First-principles data

Sc-doped polar orthorhombic Hf<sub>0.5</sub>Zr<sub>0.5</sub>O<sub>2</sub> (Pca2₁) with Sc on 12.5% of cation sites and charge-compensating vacancies on 3.12% of O sites, (111) film at 0% biaxial strain, one quasi-random Hf14Zr14Sc4O62 cell by r2SCAN+rVV10 => mean Bader charge of Hf 2.73 e
monoclinic HfO<sub>2</sub>, space group P21/c, with Ti substituted on 6.25% of the cation sublattice, clamped to the polar phase's (111) plane at -2% biaxial strain, in its own lowest orientation, one quasi-random Hf30Ti2O64 cell by r2SCAN+rVV10 (remark: the monoclinic phase is strongly distorted) => mean Bader charge of Hf 2.73 e